Simulation summary

crystal; space group; case; functional; remark; result
TiSi₂O₆; C2, no. 5; -; mBJ; doubtful; hole mass (harmonic mean over directions) 3.663 m_e
Sn₃SiO₈; P2/m, no. 10; -; PBEsol; -; hole mass (harmonic mean over directions) 1.574 m_e
Y₂Sc₄AlN₇; Imm2, no. 44; -; PBE; doubtful: the gap is so narrow that the bands may be inverted; hole mass (harmonic mean over directions) 0.376 m_e
ScAl3N4; Cm; -; LAK; -; hole mass (harmonic mean over directions) 2.820 m_e
Zn2MgBr6; P-3m1; -; WC; doubtful: it relaxed to a cell whose proportions differ from the given one's by over 8%; hole mass (harmonic mean over directions) 1.146 m_e
Pb₅HgSTe₅; Cm, no. 8; -; PBEsol; -; hole mass (harmonic mean over directions) 0.349 m_e
lead(II) tellurite; P2₁/m, no. 11; -; r2SCAN; -; hole mass (harmonic mean over directions) 1.305 m_e
ZrTi₃N₄Cl₄; Cmm2, no. 35; -; vdW-DF-cx; -; hole mass (harmonic mean over directions) 0.366 m_e
Ta3NbN4O4; Cm; -; GLLB-SC; doubtful; hole mass (harmonic mean over directions) 1.462 m_e
α-NaAlO2; R-3m; -; PBE+D3; doubtful; hole mass (harmonic mean over directions) 1.048 m_e
bismuth scandium oxide; R3c, no. 161; -1.5% biaxial strain in the (0001) plane; PBEsol; doubtful; hole mass (harmonic mean over directions) 1.720 m_e
yttrium orthoniobate; I4̄m2, no. 119; -; PBEsol; -; hole mass (harmonic mean over directions) 2.801 m_e
NaAgTa₂O₆; R3, no. 146; at 2 GPa; PBEsol; doubtful; hole mass (harmonic mean over directions) 1.963 m_e
MgZnO₂; P3m1, no. 156; -0.75% uniaxial strain along [0001]; PBEsol; -; "hole mass (harmonic mean over directions) 1.027 m_e; energy relative to the unstrained cell 0.258 meV/atom; uniaxial stress, positive in tension -0.794 GPa"
cubic barium metatitanate; Pm3̄m, no. 221; at 4 GPa; LDA; doubtful; hole mass (harmonic mean over directions) 1.071 m_e
Ba₂LaNbO₆; C2/m, no. 12; -1.6% biaxial strain in the (010) plane; r2SCAN; doubtful; hole mass (harmonic mean over directions) 1.488 m_e